[DFT (PBEsol)] tetragonal WGeSi in I4mm: electronic density of states near the Fermi level (within about 0.2 eV) = 0.181 states/eV per atom, mean Fermi speed = 4.716 10⁵ m/s
[WC] CsCl-type NiMn(110) surface, 12.2 Å film: electronic density of states near the Fermi level (within about 0.2 eV) = 0.607 states/eV per atom, spin polarization around the Fermi energy = -33.36 %, largest on-site spin moment = 3.761 μB
[DFT (PBE)] YPbPS, (110) thin film, about 12 Å thick (on the ordered crystal's own axes), with In for the outermost Y: electronic density of states near the Fermi level (within about 0.2 eV) = 0.251 states/eV per atom
[DFT-LDA] nickel disilicide, (111) thin film, about 9 Å thick, with Mo for the outermost Si: electronic density of states near the Fermi level (within about 0.2 eV) = 1.105 states/eV per atom, spin polarization around the Fermi energy = 14.36 %, largest on-site spin moment = 0.908 μB
[WC] 2H-metallic silver(112̄0) surface, 5.9 Å film (remark: doubtful): electronic density of states near the Fermi level (within about 0.2 eV) = 0.440 states/eV per atom
[DFT (PBEsol)] C40 niobium disilicide(0001) surface in P6₄22, 4.4 Å film: electronic density of states near the Fermi level (within about 0.2 eV) = 0.554 states/eV per atom
[DFT (PBE)] LiMg2 in P63/mmc, (0001) surface, 22.7 Å film: electronic density of states near the Fermi level (within about 0.2 eV) = 0.449 states/eV per atom
[DFT (PBEsol)] CoAl6 in C2/m: electronic density of states near the Fermi level (within about 0.2 eV) = 0.437 states/eV per atom
[r2SCAN+rVV10] Hf4SeS3Te4 in P3m1, sheet, 2 layers: electronic density of states near the Fermi level (within about 0.2 eV) = 0.130 states/eV per atom
[PBE+D3(BJ)] monoclinic NbWSe₄ in Cm: electronic density of states near the Fermi level (within about 0.2 eV) = 0.495 states/eV per atom
[DFT (PBEsol)] Ru in Fm-3m, (001) surface, 9.4 Å film: electronic density of states near the Fermi level (within about 0.2 eV) = 1.498 states/eV per atom
[DFT-LDA] fcc lanthanum metal(001) surface, 10.3 Å film: electronic density of states near the Fermi level (within about 0.2 eV) = 1.882 states/eV per atom
[DFT (PBEsol)] tetragonal LaFeSi(100) surface in P4/nmm, 4.0 Å film (remark: doubtful): electronic density of states near the Fermi level (within about 0.2 eV) = 1.374 states/eV per atom
[DFT (PBEsol)] MnCo in P-6m2, (11-20) surface, 3.7 Å film (remark: doubtful): electronic density of states near the Fermi level (within about 0.2 eV) = 2.263 states/eV per atom
[DFT-LDA] rhombohedral SnMgTiTe₄ in R3m, isolated sheet, 1 layer: electronic density of states near the Fermi level (within about 0.2 eV) = 0.571 states/eV per atom, spin polarization around the Fermi energy = 55.04 %, largest on-site spin moment = 0.528 μB
[DFT (PBE)] tetrataenite (NiFe): electronic density of states near the Fermi level (within about 0.2 eV) = 0.613 states/eV per atom, mean Fermi speed = 4.588 10⁵ m/s, spin polarization around the Fermi energy = -32.35 %, largest on-site spin moment = 2.589 μB; vs expt.: Fe0.5Ni0.5 (alloy, Fm-3m): ordered moment = 2.6 μB (for Fe, neutron diffraction and magnetometry)
[r2SCAN+D3(BJ)] rhombohedral dibarium nitride(101̄1) surface in R3̄m, 6.7 Å film: electronic density of states near the Fermi level (within about 0.2 eV) = 0.496 states/eV per atom
[PBEsol+D3(BJ)] Zn₂Al₃, (010) thin film, about 14 Å thick ({110} on the underlying cubic axes), with Ga for the outermost Al (remark: doubtful): electronic density of states near the Fermi level (within about 0.2 eV) = 0.390 states/eV per atom
[r2SCAN meta-GGA] monoclinic ZrTi₂N₃(100) surface in C2/m, 6.5 Å film: electronic density of states near the Fermi level (within about 0.2 eV) = 0.402 states/eV per atom
[r2SCAN meta-GGA] Cu3Al in Pmmn, (100) surface, 4.2 Å film: electronic density of states near the Fermi level (within about 0.2 eV) = 0.414 states/eV per atom
[r2SCAN meta-GGA] orthorhombic PtPd₅Si₃(010) surface in Amm2, 22.2 Å film: electronic density of states near the Fermi level (within about 0.2 eV) = 0.200 states/eV per atom
[r2SCAN meta-GGA] PdCo2Si6 in P-3m1, (10-10) surface, 9.8 Å film (remark: doubtful): electronic density of states near the Fermi level (within about 0.2 eV) = 0.394 states/eV per atom
[DFT (PBE)] trigonal RuAl₂(101̄0) surface in P3̄m1, 9.9 Å film: electronic density of states near the Fermi level (within about 0.2 eV) = 0.613 states/eV per atom
[DFT (PBE)] tetragonal indium monobismuthide(100) surface in P4/nmm, 14.9 Å film: electronic density of states near the Fermi level (within about 0.2 eV) = 0.437 states/eV per atom